{"compound": "HfZrSn2S8", "space_group": "P2/m", "system": "neutral Cu interstitial, 24-atom cell", "method": "r²SCAN+D3(BJ)", "remark": "doubtful", "net spin magnetic moment per cell [μ_B]": 0.398, "max. atomic spin moment ms [μ_B]": 0.045}
{"compound": "Y2ZrO5", "space_group": "C2/c", "system": "neutral V_Zr center, 32-atom cell", "method": "PBEsol", "remark": "doubtful: the cell, or its vacuum, may be too small for this result", "net spin magnetic moment per cell [μ_B]": 2, "max. atomic spin moment ms [μ_B]": 0.312}
{"compound": "alpha-molybdic anhydride", "space_group": "Pnma", "system": "Pd_Mo center, 25% Pd", "method": "PBEsol+U+SOC", "net spin magnetic moment per cell [μ_B]": 2.053, "max. atomic spin moment ms [μ_B]": 0.740, "highest atom-resolved orbital moment mL in absolute value [μ_B]": 0.017}
{"compound": "LuGaB2O5N", "space_group": "P1", "system": "middle pair", "method": "r2SCAN", "net spin magnetic moment per cell [μ_B]": 2, "max. atomic spin moment ms [μ_B]": 0.511, "pair interaction energy E_int (negative values indicate attraction) [eV]": 0.029}